1. In$_{2}$Cu (Fm$\bar{3}$m): DFT-PBEsol formation energy -0.03 eV per atom
2. TaTe$_{3}$ (P2$_{1}$/m): r²SCAN+rVV10 width of the hyperbolic range of photon energy 0.43 eV, chroma C* 3, lightness L* 72, redness a* 0.00, yellowness b* 3, least plasma energy over polarisations 0.70 eV
3. Sr2Pd18Sb3P7 (P3m1): DFT-r2SCAN density 8.15 g/cm³, energy above competing phases 26 meV/atom, cohesive energy 4.23 eV/atom, states at Fermi level 0.48 per eV per atom
4. TlNbO$_{3}$ (thallium niobate) (C2/c): DFT-HSE06 calculated band gap 1.64 eV
5. Tl$_{7}$Se$_{8}$ (Fm$\bar{3}$m): DFT-r2SCAN formation energy -0.28 eV per atom
6. Si$_{4}$CH$_{3}$Br (P3): a calculation of effective masses (r²SCAN on HSE06+D3's structure, without spin-orbit coupling) mean hole mass 0.70 mₑ, density-of-states mass of the electrons 3.33 mₑ, electron mass in the lightest direction 0.23 mₑ, electrons' distance to the next band at their edge 0.80 eV, density-of-states mass of the holes 1.71 mₑ, hole mass in the lightest direction 0.47 mₑ
7. perovskite CrInO$_{3}$: r²SCAN+U density-of-states mass of the electrons 0.35 mₑ, electrons' least distance to the next band, among the states near their edge 0.96 eV, electron mass in the lightest direction 0.32 mₑ, electron mass in the heaviest direction 0.41 mₑ, electrons' distance to the next band at their edge 1.06 eV, density-of-states mass of the holes 3.89 mₑ
8. Hg$_{2}$GeS$_{4}$ (P$\bar{4}$2m): DFT-HSE06 calculated band gap 1.91 eV